Task: estimate the GGA-PBEsol result for hexagonal Al3Zr3C5 [P63/mmc, No. 194].
Answer: volume per atom 12.0 Å^3/atom